Crystal & Space group & System & Method & Remark & Result \\
\hline
rhombohedral TiCoAl$_2$ & R$\bar{3}$m & - & DFT-PBEsol & without LO-TO splitting & highest optical phonon frequency at Γ 333 1/cm \\
monoclinic NbW$_3$Mo$_6$ & P2$_1$/m & - & DFT-PBEsol & - & atomic volume 15.6 A^3/atom \\
monoclinic Mg$_4$Co & C2/c & - & DFT (LDA) & doubtful: it includes the strain energy of another functional's geometry & E$_{form}$ 0.08 eV atom⁻¹ \\
ordered W$_{0.4}$Mo$_{0.6}$ & - & (110) surface slab, about 9 Å thick, with Nb for the outermost Mo & DFT-PBEsol & - & density of states within about 0.2 eV of the Fermi energy 0.752 states/eV per atom \\
trigonal Ti$_2$As & P31m & V$_{As}^{0}$ (site 2 of 2), 54-atom cell, As-rich & TM & doubtful: it includes the strain energy of another functional's geometry & ΔE$_f$ 3.63 eV \\
tetragonal IrRhNi$_2$Al$_4$(110) slab & P4/mmm & 10.4 Å film & DFT-PBEsol & - & surface energy γ 1.89 J/m2 \\
CuAu-ordered CuInS2 & P-4m2 & Zn substituting for In, 1 in 8 & r2SCAN+rVV10 & - & ΔE$_{sub}$ -0.06 eV \\
trigonal CoPt$_2$O$_6$(11$\bar{2}$0) slab & P$\bar{3}$1m & 10.2 Å film & DFT (r2SCAN) & - & average nearest-neighbor distance 1.945 angstrom; slab thickness between the outermost nuclei 9.524 angstrom; minimum interatomic distance 1.823 angstrom \\
tetragonal BeGeN$_2$ & I$\bar{4}$2d & - & r2SCAN+SOC & doubtful: it includes the strain energy of another functional's geometry & E$_{form}$ -0.76 eV atom⁻¹ \\
cubic Ru$_4$Cu$_3$O$_{12}$ & Im$\bar{3}$ & Sn$_{Ru}$, 25% Sn & HISS & - & density of states within about 0.4 eV of the Fermi energy 0.133 states/eV per atom \\
tetragonal NbCo$_2$Pt & P4/mmm & V$_{Co}^{0}$, 32-atom cell & DFT (r2SCAN) & - & density of states within about 0.4 eV of the Fermi energy 0.482 states/eV per atom; spin polarization near the Fermi level -21.50 %; net spin magnetization integrated over the cell 6.454 Bohr magnetons; maximum spin magnetic moment on a single atom 1.058 Bohr magnetons \\
tetragonal LaVO4 & I41/amd & Au substituting for V, 1 in 6 & mBEEF & doubtful: it includes the strain energy of another functional's geometry & ΔE$_{sub}$ 12.11 eV \\